Simulation summary

orthorhombic Ba3Sr2Pd in Immm, No. 71 / hybrid DFT (HSE06) / density of electronic states g(E) within roughly 0.4 eV on either side of the Fermi level 0.858 states/eV per atom